arsenic dangling bond with two Ga neighbours and one Al neighbour plus an added H atom, near an Al2O3/GaAs(001) (As-terminated) interface, 1.0 Å into the GaAs from interface 2, the lower As-terminated (001) face of GaAs against Al2O3 by HISS (remark: one site in one model; a lower structure may be missing; a nearby site is lower; a lower state of another sort isn't counted; not checked against measurements) → binding energy (positive if bound) relative to a free H atom (charge +1 before and after) 0.85 eV
H-treated OSi2≡Si dangling bond near the interface of the Al2O3/SiO2 bilayer on Si(001), 0.6 Å into the Si from interface 1, the upper (001) face of Si against SiO2 by HSE06 (remark: one site in one model; a lower structure may be missing; this method missed its lab check) → binding energy (positive if bound) relative to a free H atom (charge 0 before and after) 3.62 eV, binding energy (positive if bound) relative to a free H atom (Fermi level at the VBM of Si) 3.42 eV, binding energy (positive if bound) relative to a free H atom (Fermi level at mid-gap of Si) 3.62 eV, binding energy (positive if bound) relative to a free H atom (Fermi level at the CBM of Si) 3.62 eV
O vacancy with added H near the amorphous HfO2/amorphous Al2O3 interface, 1.9 Å into the amorphous HfO2 from interface 1 by r2SCAN (remark: one site in one model; the defect moves or rebonds away from this site; a lower structure may be missing; not checked against measurements) → binding energy (positive if bound) relative to a free H atom (Fermi level at mid-gap of amorphous HfO2) 1.38 eV
V_O + H near the interface of a-HfO2 on a-SiO2 (model 2), 0.3 Å into the amorphous HfO2 from interface 1 by HSE06 (remark: one site in one model; a lower structure may be missing; the passivant doesn't stay bonded at the defect; an unsure charge correction; not checked against measurements) → binding energy (positive if bound) relative to a free H atom (Fermi level at the VBM of amorphous HfO2) 5.12 eV
O vacancy with added H near the interface of SiO2 on the polar faces of 4H-SiC (model 3), 0.8 Å into the amorphous SiO2 from interface 1, the Si face, (0001), of 4H-SiC against SiO2 by HSE06 (remark: one site in one model; not checked against measurements) → binding energy (positive if bound) relative to a free H atom (charge +1 before and after) 4.27 eV, binding energy (positive if bound) relative to a free H atom (Fermi level at the VBM of 4H-SiC) 3.18 eV, binding energy (positive if bound) relative to a free H atom (Fermi level at mid-gap of 4H-SiC) 1.61 eV
Mg on Ga's site with added H near the interface of amorphous HfO2 on amorphous InGa3Zn2O8, 2.9 Å into the amorphous InGa3Zn2O8 from interface 1 by r2SCAN (remark: one site in one model; its depth differs with its charge; not checked against measurements) → binding energy (positive if bound) relative to a free H atom (Fermi level at the VBM of amorphous InGa3Zn2O8) 4.94 eV
nitrogen-vacancy–hydrogen complex near the interface of Al2SiO5-capped GaN(0001), 0.8 Å into the GaN from interface 2, the N face, (000-1), of GaN against Al2SiO5 by HISS (remark: one site in one model; includes a wider rearrangement of the stack; the passivant doesn't stay bonded at the defect; its depth differs with its charge; not checked against measurements) → binding energy (positive if bound) relative to a free H atom (charge +2 before and after) 3.68 eV, binding energy (positive if bound) relative to a free H atom (Fermi level at the VBM of GaN) 4.37 eV, binding energy (positive if bound) relative to a free H atom (Fermi level at mid-gap of GaN) 2.74 eV
nitrogen-vacancy–hydrogen complex near the interface of Al2O3-capped GaN(0001), 6.2 Å into the GaN from interface 2, the N face, (000-1), of GaN against Al2O3 by HISS (remark: one site in one model; the passivant doesn't stay bonded at the defect; not checked against measurements) → binding energy (positive if bound) relative to a free H atom (charge +2 before and after) 3.43 eV, binding energy (positive if bound) relative to a free H atom (Fermi level at the VBM of GaN) 2.62 eV, binding energy (positive if bound) relative to a free H atom (Fermi level at mid-gap of GaN) 2.16 eV
C on O's site with added H near the interface of amorphous SiO2 on β-Ga2O3(-201), 3.2 Å into the β-Ga2O3 from interface 1 by r2SCAN (remark: one site in one model; the passivant doesn't stay bonded at the defect; its depth differs with its charge; not checked against measurements) → binding energy (positive if bound) relative to a free H atom (charge -1 before and after) 3.90 eV, binding energy (positive if bound) relative to a free H atom (Fermi level at the CBM of β-Ga2O3) 2.35 eV
O vacancy with added H near the amorphous SiO2/amorphous InGaZnO4 interface, 5.6 Å into the amorphous SiO2 from interface 2 by HSE06 (remark: one site in one model; not checked against measurements) → binding energy (positive if bound) relative to a free H atom (charge +1 before and after) 3.95 eV, binding energy (positive if bound) relative to a free H atom (charge 0 before and after) 0.84 eV, binding energy (positive if bound) relative to a free H atom (Fermi level at the CBM of amorphous InGaZnO4) 1.97 eV
Mg on Ga's site with added H near the interface of Si3N4 on the polar faces of GaN, 3.2 Å into the GaN from interface 1, the Ga face, (0001), of GaN against Si3N4 by HSE06 (remark: one site in one model; its depth differs with its charge; not checked against measurements) → binding energy (positive if bound) relative to a free H atom (Fermi level at the VBM of GaN) 5.29 eV, binding energy (positive if bound) relative to a free H atom (Fermi level at mid-gap of GaN) 3.68 eV, binding energy (positive if bound) relative to a free H atom (Fermi level at the CBM of GaN) 2.08 eV
nitrogen-vacancy–hydrogen complex near the interface of SiO2-capped GaN(1-100), 0.5 Å into the GaN from interface 1 by r2SCAN (remark: one site in one model; the passivant doesn't stay bonded at the defect; not checked against measurements) → binding energy (positive if bound) relative to a free H atom (charge -1 before and after) 2.22 eV
N_O with added H near the a-HfO2/a-In3GaZn2O8 interface, 2.6 Å into the amorphous In3GaZn2O8 from interface 1 by r2SCAN (remark: one site in one model; includes a wider rearrangement of the stack; its depth differs with its charge; the passivant doesn't stay bonded at the defect; a nearby site is lower; a lower state of another sort isn't counted; not checked against measurements) → binding energy (positive if bound) relative to a free H atom (charge +5 before and after) 3.34 eV, binding energy (positive if bound) relative to a free H atom (Fermi level at the VBM of amorphous In3GaZn2O8) 3.52 eV, binding energy (positive if bound) relative to a free H atom (Fermi level at mid-gap of amorphous In3GaZn2O8) 3.34 eV
Sn on Ga's site with added H near the interface of amorphous HfO2 on amorphous InGaZnO4, 2.4 Å into the amorphous InGaZnO4 from interface 2 by HISS (remark: one site in one model; not checked against measurements) → binding energy (positive if bound) relative to a free H atom (Fermi level at the VBM of amorphous InGaZnO4) 5.92 eV, binding energy (positive if bound) relative to a free H atom (Fermi level at mid-gap of amorphous InGaZnO4) 4.15 eV, binding energy (positive if bound) relative to a free H atom (Fermi level at the CBM of amorphous InGaZnO4) 2.37 eV
O vacancy with added H near the amorphous La2O3/amorphous SiO2 interface, 6.0 Å into the amorphous SiO2 from interface 1 by r2SCAN (remark: one site in one model; not checked against measurements) → binding energy (positive if bound) relative to a free H atom (charge 0 before and after) 1.74 eV, binding energy (positive if bound) relative to a free H atom (Fermi level at mid-gap of amorphous La2O3) 1.74 eV
aluminum dangling bond with three N neighbours plus an added H atom, near the interface of Si3N4 grown on the polar faces of Al0.25Ga0.75N, 0.7 Å into the Al0.25Ga0.75N from interface 1, the metal face, (0001), of Al0.25Ga0.75N against Si3N4 by HSE06 (remark: one site in one model; a lower structure may be missing; a form with H as a separate proton is probably lower; not checked against measurements) → binding energy (positive if bound) relative to a free H atom (charge 0 before and after) 3.60 eV, binding energy (positive if bound) relative to a free H atom (Fermi level at the VBM of Al0.25Ga0.75N) 0.40 eV
a P vacancy with added H near the interface of Al2O3 on In-terminated InP(001), 2.0 Å into the InP from interface 1, the upper cation-terminated (001) face of InP against Al2O3 by r2SCAN (remark: one site in one model; includes a wider rearrangement of the stack; its depth differs with its charge; not checked against measurements) → binding energy (positive if bound) relative to a free H atom (charge -1 before and after) 2.40 eV
C_O with added H near the a-HfO2/a-InGaZn4O7 interface, 0.2 Å into the amorphous HfO2 from interface 1 by HSE06 (remark: one site in one model; includes a wider rearrangement of the stack; its depth differs with its charge; not checked against measurements) → binding energy (positive if bound) relative to a free H atom (charge 0 before and after) 1.71 eV
N_O with added H near the a-Al2O3/a-InGa3Zn2O8 interface, 6.3 Å into the amorphous InGa3Zn2O8 from interface 1 by HSE06 (remark: one site in one model; includes a wider rearrangement of the stack; its depth differs with its charge; not checked against measurements) → binding energy (positive if bound) relative to a free H atom (charge +2 before and after) 3.74 eV
V_O–H complex near the o-Hf0.5Zr0.5O2(100)/a-SiO2 interface, 5.7 Å into the amorphous SiO2 from interface 1 by r2SCAN (remark: one site in one model; not checked against measurements) → binding energy (positive if bound) relative to a free H atom (charge 0 before and after) 2.10 eV, binding energy (positive if bound) relative to a free H atom (Fermi level at the CBM of orthorhombic Hf0.5Zr0.5O2) 2.10 eV
O dangling bond (backed by one Si) with added H near the interface of amorphous SiO2 on monolayer MoS2, 0.8 Å into the amorphous SiO2 from interface 2 by HSE06+D3(BJ) (remark: one site in one model; a lower structure may be missing; this method missed its lab check) → binding energy (positive if bound) relative to a free H atom (Fermi level at mid-gap of monolayer MoS2) 4.88 eV, binding energy (positive if bound) relative to a free H atom (Fermi level at the CBM of monolayer MoS2) 3.82 eV
N_O with added H near the a-Al2O3/a-InGaZnO4 interface, 0.2 Å into the amorphous InGaZnO4 from interface 1 by r2SCAN (remark: one site in one model; includes a wider rearrangement of the stack; its depth differs with its charge; the passivant doesn't stay bonded at the defect; not checked against measurements) → binding energy (positive if bound) relative to a free H atom (charge +5 before and after) 3.24 eV, binding energy (positive if bound) relative to a free H atom (charge +4 before and after) 3.87 eV
an O vacancy with added H near the interface of Al2O3 on 4H-SiC(0001), 0.8 Å into the amorphous Al2O3 from interface 1, the Si face, (0001), of 4H-SiC against Al2O3 by HISS (remark: one site in one model; includes a wider rearrangement of the stack; not checked against measurements) → binding energy (positive if bound) relative to a free H atom (charge 0 before and after) 1.44 eV, binding energy (positive if bound) relative to a free H atom (charge -1 before and after) 3.95 eV, binding energy (positive if bound) relative to a free H atom (Fermi level at mid-gap of 4H-SiC) 3.50 eV, binding energy (positive if bound) relative to a free H atom (Fermi level at the CBM of 4H-SiC) 2.67 eV
C on O's site with added H near the interface of amorphous Al2O3 on β-Ga2O3(-201), 3.4 Å into the β-Ga2O3 from interface 1 by HSE06 (remark: one site in one model; not checked against measurements) → binding energy (positive if bound) relative to a free H atom (charge +2 before and after) 2.71 eV, binding energy (positive if bound) relative to a free H atom (charge +1 before and after) 3.61 eV, binding energy (positive if bound) relative to a free H atom (charge 0 before and after) 3.93 eV, binding energy (positive if bound) relative to a free H atom (charge -1 before and after) 4.13 eV, binding energy (positive if bound) relative to a free H atom (Fermi level at the CBM of β-Ga2O3) 3.91 eV